First-principles data

formula  symmetry  theory  bulk modulus [GPa]
Hf3P4  I-43d  DFT (r2SCAN)  140
Hf7Fe6Ge6H8  I4/mmm  DFT (r2SCAN)  151
Nb2V4O9  P3c1  DFT (r2SCAN)  183
YFeSi2  Cmcm  DFT (PBEsol)  131
FeGa2Ge  P4_2nm  DFT (r2SCAN)  115
Mn5FeGe2  P-4m2  DFT (r2SCAN)  87
Na2SrSn  Pmmn  DFT (r2SCAN)  22
CoZn  P4/nmm  DFT (r2SCAN)  126